compound	space group	case	method	remark	result
Pd₃AgCu₂Sn₂	Pm	under biaxial strain of -0.8% in the (001) plane	WC	-	electronic density of states near the Fermi level (within about 0.2 eV) 0.357 states/eV per atom; strain energy Es 0.995 meV per atom; mean biaxial stress (tension positive) -1.246 GPa
AuInSe2	P3m1	on the lattice of AuInS2	PBE	-	electronic density of states near the Fermi level (within about 0.2 eV) 0.189 states/eV per atom; average band velocity magnitude at EF 3.769 10⁵ m/s
Fe3Ni5Zn2	P4/mmm	+4.5% shear strain between [100] and [001]	PBE	-	electronic density of states near the Fermi level (within about 0.2 eV) 0.595 states/eV per atom; spin polarization near the Fermi level -37.34 %; largest atomic spin magnetic moment 2.680 μB; strain energy Es 8.389 meV per atom; τ 5.129 GPa
CuPt-ordered GaSb₀.₅As₀.₅	R3m	-	LAK	doubtful	electronic density of states near the Fermi level (within about 0.2 eV) 0.009 states/eV per atom
cubic perovskite BaNbO3	Pm-3m	-	PBE	-	electronic density of states near the Fermi level (within about 0.2 eV) 0.263 states/eV per atom; polycrystalline shear modulus in the Voigt-Reuss-Hill approximation 92.85 GPa; polycrystalline Young's modulus (Hill) 235.4 GPa; single-crystal elastic constant C11 315.4 GPa; single-crystal elastic constant C12 95.36 GPa; single-crystal elastic constant C44 82.88 GPa
Sc₂Nb₂CN₃	R3̄m	-	PBEsol	-	electronic density of states near the Fermi level (within about 0.2 eV) 0.327 states/eV per atom
Rb2PbCuBr6	Fm-3m	on the lattice of Cs2PbCuBr6	PBEsol	doubtful	electronic density of states near the Fermi level (within about 0.2 eV) 0.210 states/eV per atom
RuCo₂Si₆	P3̄m1	under biaxial strain of +1% in the (112̄0) plane	optB88-vdW	-	electronic density of states near the Fermi level (within about 0.2 eV) 0.359 states/eV per atom